Computed values

Within PBEsol on r²SCAN+rVV10 geometries, a free-standing brookite TiO2(001) slab with 6 cation layers (Miller indices based on a 9.2 × 5.4 × 5.1 Å unit cell, relaxed in-plane lattice constants, areas taken before relaxation, unpassivated) (remark: not checked against measurements; these methods wrongly put other TiO2 phases below rutile) is found to have an energy relative to the bulk rutile (P42/mnm) phase of 223.8 meV per cation and an energy of the crystal that it was cut from relative to the bulk rutile (P42/mnm) phase of -41.9 meV per cation.